Calculated properties

PET-OMat-S (machine-learned potential) gives CdS (cadmium(II) sulfide) (P63mc) (on the lattice of CdSe) a single-crystal elastic constant C44 of 16.35 GPa, a ν_H of 0.225, a longitudinal acoustic velocity (polycrystalline average) of 3.553 km/s, a polycrystalline transverse sound velocity of 2.117 km/s and an elastic Debye temperature θ_D of 224.8 K. Experimentally, unstrained CdS (P63mc) has a longitudinal speed of sound of 4.5 km/s (300 K). Experimentally, unstrained CdS (hexagonal, P63mc) has a Poisson's ratio of 0.38 (293 K, polycrystal average from single-crystal data). Experimentally, unstrained CdS (hexagonal, point group 6mm, P63mc) has a transverse speed of sound of 1800 m/s (single crystal, shear mode). Experimentally, unstrained CdS (wurtzite, P63mc) has a C44 of 15.04 GPa and a Debye temperature of 219 K (0 K).
B3LYP predicts that CdZnO2 (P3m1) has a calculated smallest direct gap of 1.534 eV.
DFT-PBE predicts that L12 Pd3Sn (Pm-3m) has a compression modulus of 150 GPa.
optB88-vdW predicts that SrCd2As2 (P-3m1) (+3% uniaxial strain along [1-100]) (remark: doubtful: the differences between the cells may be largely numerical noise or rounding; without LO-TO splitting) has a highest optical phonon frequency at Γ of 166 cm-1.
DFT-r2SCAN gives Ge3Si5 (Cmm2) a heat of formation of 0.01 eV/atom.
DFT-PBEsol gives SnGe2Si3N8 (C2/m) a CBM effective mass of 0.34 m_0.
DFT-r2SCAN predicts that Ge7Si5 (P3m1) (+3% biaxial strain in the (10-10) plane, other dimensions held) has a mean nearest-neighbour distance of 2.432 Å, a shortest bond length from Si to its first coordination sphere of 2.410 Å and a d_max from Si to its first coordination shell of 2.487 Å.
revPBE+D3(BJ) gives Si3P4 (I-43d) (remark: doubtful) a DOS near E_F (about ±0.4 eV) of 0.232 states/eV per atom.
PET-OMAD-S (machine-learned potential) predicts that WSe3 (P4/nmm) (remark: doubtful: it relaxed to a cell whose proportions differ from the given one's by over 8%; without LO-TO splitting) has a highest optical phonon frequency at Γ of 329 cm-1.
PET-OMat-S (machine-learned potential) predicts that TaNbP2 (Imm2) (-0.5% biaxial strain in the (010) plane) has a lowest ω_opt(Γ) (< 0 if imaginary) of 157.2 cm-1.
GW (G₀W₀@PBE) predicts that TiGe (F-43m) (remark: doubtful: the step to a band edge, which was taken from another method's bands, may not hold here) has a calculated bandgap energy of 0.52 eV.
WC gives MoSb2 (Pnnm) (on the lattice of CrSb2) a DOS near E_F (about ±0.4 eV) of 0.821 states/eV per atom.